DFT results

At the BLYP level, ordered SrHf₀.₅Zr₀.₅O₃ in #87 shows a calculated bandgap energy of 4.1 eV.
At the r2SCAN meta-GGA level, the (001) surface of B20 CoSi in P213 (6.6 Å film) shows an electron work function of 4.5 eV. In experiments on CoSi (P213), the work function is 4.87 eV (polycrystal).
According to vdW-DF-C09, a 2D form of orthorhombic germanium monosulfide in #62 (thickness of 2 layers) has a hole effective mass (harmonic mean over directions) of 0.320 m0.
At the HSE06@PBE level, a 2D form of H1 Si3 in #164 (1-layer-thick film) shows a calculated lowest direct bandgap of 2.100 eV.